Simulation summary

Compound & System & Functional & Remark & Result \\
\hline
amorphous InGaZnO4 of low density (5.53 g/cm³) & metal with a share of the trapped electrons at an O vacancy holding one H (charge -1; with two electrons trapped on metals) & HSE06 on r2SCAN geometries & such values missed their lab check, which had only other elements; a learned potential made the glass; some sites may ionize in a larger cell; some sites aren't minima in HSE06; some sites include a lasting rearrangement of the glass; most sites are probably less stable than at charge +1 & mean ¹¹⁵In abs(C_Q), 3 sites bonded to 4 O and 1 H 285 MHz \\
amorphous In-Ga-Zn-O (In:Ga:Zn = 3:2:1) & metal with a share of the trapped electrons at an O vacancy holding one H (charge -1; with two electrons trapped on metals) & r2SCAN meta-GGA & such values missed their lab check, which had only other elements; a learned potential made the glass; most sites may ionize in a larger cell; some sites include a lasting rearrangement of the glass; most sites are probably less stable than at charge +1 & mean ¹¹⁵In abs(C_Q), 3 sites bonded to 4 O and 1 H 286 MHz; ¹¹⁵In NMR quadrupolar coupling magnitude abs(C_Q), averaged over the 10 sites with 5 In–O bonds each 173 MHz \\